Simulation summary

Calculations on InGaP2 (100) (P-4m2) [zincblende (110)]/CdSiAs2 (110) (I-42d) with DFT-HSE06 (remark: not checked against measurements) yield a ΔE_v (film relative to the substrate) of -0.21 eV and a ΔE_c (film relative to the substrate) of 0.13 eV.
Calculations on F-43m CdS(110) on Pnma Sr3SiO(100) with r2SCAN+rVV10 yield an ideal work of separation of 1.49 J/m², a minimum distance across the interface d_min of 2.49 angstrom and an interface dipole barrier of 2.91 eV.
Calculations on YPb2 on β-Ga2O3(001) with r2SCAN with HSE06 band edges (remark: this method failed its lab check) yield a Schottky barrier height for electrons of -0.19 eV and a Schottky barrier height for holes of 4.38 eV.
With DFT-r2SCAN, we obtain for the InAlAs2 (110)–LaIr5 interface an interfacial energy of -0.27 J/m².
Calculations on TiGa3 (112) (I4/mmm) on a SiC (110) (F-43m) substrate with r2SCAN+rVV10 (remark: this method failed a lab check: work of separation) yield an ideal work of separation of 2.55 J/m².
Calculations on RhSi on ZnSe(110) with r2SCAN with HSE06 band edges (remark: this method failed a lab check: a barrier's change between two contacts on one III–V crystal; this method failed a lab check: a barrier's change between two nitrides or other such compounds on Si or Ge) yield a Schottky barrier height for electrons of 1.03 eV and a Schottky barrier height for holes of 1.26 eV.
Calculations on GaSb (110) (F-43m)/InGaAs2 (100) (P-4m2) [zincblende (110)] with DFT-HSE06 (remark: not checked against measurements) yield a ΔE_v (film relative to the substrate) of 0.60 eV and a ΔE_c (film relative to the substrate) of 0.66 eV.
With HSE06 + spin-orbit coupling, we obtain for GaAs/GaAs0.5P0.5 on GaAs(001) a ΔE_c (second layer relative to the first layer) of 0.285 eV, a ΔE_v (first layer relative to the second layer) of 0.144 eV, a computed bandgap of the first layer of 1.304 eV and a computed bandgap of the second layer of 1.734 eV.
Calculations on ZrNi3 on GaSb(110) with r2SCAN with HSE06 band edges (remark: this method failed its lab check) yield a Schottky barrier height for electrons of 0.26 eV and a Schottky barrier height for holes of 0.28 eV.
Calculations on Pm-3m LaAlO3(110) on P21/m HfSe3(001) with r2SCAN+rVV10 yield an ideal work of separation of 0.45 J/m², a minimum distance across the interface d_min of 3.30 angstrom and an interface dipole barrier of 0.39 eV.
Calculations on I41/amd GdVO4(110) on P63mc CdBr2(0001) [4H polytype] with r2SCAN+rVV10 yield an ideal work of separation of 0.17 J/m², a minimum distance across the interface d_min of 3.02 angstrom and an interface dipole barrier of 0.08 eV.
With r2SCAN+rVV10 with HSE06 band edges, we obtain for R-3m B(01-12) on P42/mnm SnO2(100) a ΔE_v (film relative to the substrate) of 3.59 eV and a ΔE_c (film relative to the substrate) of 2.79 eV.
With r2SCAN+rVV10, we obtain for MoC (10-10) (P-6m2) on a BaMgF4 (010) (Cmc21) substrate (remark: this method failed a lab check: work of separation) an ideal work of separation of 0.42 J/m².
Calculations on the AlN (0001)–InBi interface with DFT-r2SCAN yield an interfacial energy of 1.96 J/m².
Calculations on CoAl (111) (Pm-3m) on a BN (0001) (P63/mmc) substrate with r2SCAN+rVV10 (remark: this method failed a lab check: work of separation) yield an ideal work of separation of 0.77 J/m².
With r2SCAN+rVV10 with HSE06 band edges, we obtain for Fm-3m CeO2(110) on Fddd Sc2S3(001) a ΔE_v (film relative to the substrate) of -1.81 eV and a ΔE_c (film relative to the substrate) of -0.26 eV.